Simulation summary

RPBE//rev-vdW-DF2 gives the reaction Al(N(CH3)2)F2* → AlF2* + N(CH3)2* on Al-terminated γ-TiAl(110) an activation energy from the adsorbed reactant of 0.94 eV and an E$_{TS}$ relative to the gas-phase reactant of -0.67 eV.